DFT results

Compound; Space group; Theory; Result; observed
Ir2MgSr2; C2/c; r2SCAN; "product of resistivity and electron mean free path along the least favourable axis 66.5 ×10⁻¹⁶ Ω m²; current spin polarization 14 %"; -
Ag3F8Mn; R-3; r2SCAN; mean local plus induced spin moment per Mn atom 1.99 μB; -
GaRh2Y; R-3m; r2SCAN; "C11 250 GPa; C12 96.3 GPa; C13 108 GPa; C33 265 GPa; C44 47.6 GPa; C14 12.2 GPa"; -
Ag2AlSbTe4; I-4; r2SCAN+rVV10; "m_e* in the ab plane 0.87 m0; electron effective mass m_e* along the c direction 1.1 m0"; -
B2BiFeO6; R-3; r2SCAN+U; mean local plus induced spin moment per Fe atom 5 μB; -
C4H12CoO9; Cc; HSE06; calculated minimum direct energy gap 4.06 eV; -
Ag2S3Si; C2/c; r2SCAN; bandgap (r2SCAN, SOC not included) 1.41 eV; -
Co2Ni3; Fdd2; r2SCAN; "Drude plasma energy ħΩ_p 5.48 eV; rms band velocity at the Fermi level 3.45 ×10⁵ m/s; λ × ρ_0 9.32 ×10⁻¹⁶ Ω m²; lowest plasma frequency ω_p 5.25 eV; max. plasma freq. 5.75 eV; ρλ along the most favorable axis 8.00 ×10⁻¹⁶ Ω m²"; -
BaCrLa2O5; Immm; r2SCAN+U; V/N 16 A^3/atom; -
Zn3(HPO4)(SeO3)2·H2O; P-1; r2SCAN; "zinc 3d occupation number per atom 9.9; centre of gravity of the occupied Zn 3d states with respect to the top of the valence band -4.08 eV; hydrogen 1s occupation number per atom 0.4; centre of gravity of the occupied H 1s states with respect to the top of the valence band -7.33 eV; phosphorus 3p occupation number per atom 1.1; centre of gravity of the occupied P 3p states with respect to the top of the valence band -5.52 eV"; -
HfKS3; C2/c; r2SCAN+rVV10; "electron effective mass m_e* along the c direction 0.57 m0; effective mass of electrons normal to the (100) plane 2.8 m0; b-axis electron effective mass 3.0 m0"; -
alpha-Co2P2O7; P21/c; r2SCAN+U; "largest spin magnetic moment in an atom-centered sphere 2.65 μB; energy of the lowest competing magnetic order relative to the lowest altermagnetic order -2.1 meV per magnetic atom"; -
AgCeLiSe3; P21/m; r2SCAN shifted to the HSE06 gap; "refractive index extrapolated to infinite wavelength 3.68; high-frequency dielectric constant 13.5; n(589 nm) 2.83; optical anisotropy Δn in the long-wavelength limit 0.215; birefringence at 589 nm 0.859; optical absorption edge at 1 μm⁻¹ (direct transitions only) 0.84 eV"; -
Br8Ca3V; R-3m; r2SCAN+U+rVV10; magnetization M 0.0 μ_B/atom; -
X2 phase yttrium monosilicate; -; r2SCAN; "rate of change of the band gap with pressure 55.5 meV/GPa; calculated slope of E_g versus the natural logarithm of volume -5.36 eV; calculated derivative of the smallest direct gap with respect to ln V -5.46 eV; bulk modulus of elasticity 96.5 GPa"; bulk modulus = 108 GPa (X2, ceramic)
Fe4Ir5Ru; P4/mmm; r2SCAN; "mean Bader atomic volume of iron 9.4 Å3; mean Bader atomic volume of ruthenium 12.9 Å3; mean Bader atomic volume of iridium 16.6 Å3"; -